DFT results

TiCoZnAl (F-43m, No. 216) by DFT-r2SCAN -> ε_2 at 3 eV excluding the intraband (Drude) term 18, ε_2 at 5 eV excluding the intraband (Drude) term 9.4
IrAsS (Pca21, No. 29) by DFT-HSE06 -> computed E_gap 2.24 eV